First-principles data

[r2SCAN meta-GGA] CrZrHfN3 (space group P3m1, trigonal), on the lattice of CrTiHfN3: total magnetic moment per atom = 0.00 μB per atom
[PET-MAD-S 1.6 (machine-learned potential)] rock-salt ScN (space group Fm-3m), -2.4% uniaxial strain along [110]: total energy per atom referenced to zero strain = 8.698 meV/atom, stress along the uniaxial loading direction (positive for tension) = -10.40 GPa
[SevenNet-l3i5 (machine-learned potential)] HfMo3N4 (space group P4/mmm, tetragonal): V/N = 10.6 Å^3/atom
[WC] HfZrTe2Se2, freestanding sheet, -0.8% biaxial strain in its plane (remark: doubtful): work function Φ = 5.00 eV
[DFT (PBE)] W2MoO9 (space group Cmmm, orthorhombic), +1.5% biaxial strain in the (001) plane (remark: doubtful: the gap is so narrow that the bands may be inverted): electron effective mass m* = 0.24 m₀
[r2SCAN meta-GGA] Zn3InScO6 (space group R3m, rhombohedral), +1% uniaxial strain along [11-20]: orientationally averaged effective hole mass (harmonic average) = 1.316 m₀, total energy per atom referenced to zero strain = 0.502 meV/atom, stress along the uniaxial loading direction (positive for tension) = 1.312 GPa
[DFT (PBEsol)] ordered Ta0.25Nb0.75O2 (space group C2/m, monoclinic): minimum distance from O to its nearest neighbors = 2.000 Å, distance from oxygen to the furthest atom in its first coordination sphere = 2.069 Å
[PET-MAD-S 1.6 (machine-learned potential)] Cu2Sb3Sn (space group Amm2, orthorhombic), at 1.5 GPa: V/N = 22.4 Å^3/atom
[DFT-LDA] tetragonal SiS2, on the lattice of GeS2: theoretical band gap = 3.02 eV
[DFT (PBEsol)] HfTi2VO8 (space group P-4m2), +2.4% biaxial strain in the (001) plane: theoretical band gap = 0.00 eV
[r2SCAN meta-GGA] MgNiF4 (space group Cmmm): total magnetic moment per atom = 0.33 μB per atom
[PBE+SOC] ordered MoSe1.75Te0.25 (space group Pm, monoclinic): theoretical minimum direct band gap = 0.954 eV